We ran rev-vdW-DF2 on W2Mo2Se3Te5 (space group P3m1) (-4.5% biaxial strain in the (0001) plane) (remark: doubtful: two programs disagree under rev-vdW-DF2) and found that its strain-induced change in total energy is 58.01 meV/atom.

We ran hybrid DFT (HSE06) on HfSiGe2 (space group Amm2) and found that its N(E) within ~0.2 eV of EF is 0.346 states/eV per atom.

When Hf4MnCu (space group P4/mmm) is calculated with optB86b-vdW (remark: doubtful: it includes the strain energy of another functional's geometry), the E_form is -0.10 eV per atom.

When NbPd2 (space group Immm) ([100] axis strained by +3%, remaining dimensions unchanged) is calculated with DFT (r2SCAN), the average nearest-neighbor distance is 2.800 angstrom, the shortest bond length from Pd to its first coordination sphere is 2.796 angstrom and the first-shell Pd bond distance (max.) is 2.916 angstrom.

When Ga2GeTe (space group Fdd2) (chemically ordered, I-42d) is calculated with DFT (PBEsol), the calculated bandgap is 0.24 eV.

When WRe2S2Se2Te2 (space group P3m1) is calculated with hybrid DFT (HSE06), the calculated bandgap is 0.00 eV.

We ran MACE-MPA-0+D3(BJ) (machine-learned potential) on a two-dimensional structure of CdBr2 (uniaxial strain εyy = -1%, y in-plane and ⊥ shortest lattice vector) (remark: without LO-TO splitting) and found that its top zone-centre optical mode is 177 cm-1.

When SrRhO3 (space group Imma) is calculated with DFT (PBEsol), the E_form is -1.71 eV per atom.

We ran MACE-MPA-0 (machine-learned potential) on BaTaCoO6 (space group P312) and found that its shear modulus (VRH average) is 30.96 GPa, its Young's modulus (Voigt–Reuss–Hill average) is 83.02 GPa, its second-order elastic constant C11 is 156.8 GPa, its second-order elastic constant C12 is 83.78 GPa, its second-order elastic constant C13 is 55.43 GPa and its second-order elastic constant C33 is 106.5 GPa.

We ran HSE06+D3(BJ) on C7H5I2NO2 (space group P-1) and found that its calculated bandgap is 3.63 eV.

When HfTiCu (space group P4/nmm) is calculated with DFT (r2SCAN), the mean atomic volume is 16.8 Å3/atom.

We ran DD-r2SCANH on SnGeO4 (space group Cm) and found that its calculated bandgap is 4.05 eV.